Compound; Symmetry; Method; Density of states within about 0.4 eV of the Fermi level [states/eV per atom]
Ag2As2S3Te2Se; Cm; DFT (PBEsol); 0.242